Calculated properties

## AlN (P6<sub>3</sub>/mmc), started as NiAs type
RPBE results
energy difference ΔE with respect to the wurtzite phase: 332.0 meV per atom

## rock salt OZn (Fm-3m)
DFT-LDA results
remark: doubtful: it includes the strain energy of another functional's geometry
energy difference ΔE with respect to the wurtzite phase: 107.5 meV per atom